Calculated properties

Compound, Case, Method, Minimum Si-Ni distance [angstrom], Minimum Si-Al distance [angstrom], Shortest Si–Si interatomic distance [angstrom], Bader charge of the Si solute [e], Extra boundary-normal displacement of the grains compared with the clean boundary (positive = expansion) [angstrom]
CsCl-type NiAl bicrystal with Si-for-Al substitution at its Σ5 (210)[001] symmetric tilt boundary, 5.45 at/nm² of solute, r2SCAN meta-GGA, 2.31, 2.83, 2.86, 0.39, -0.06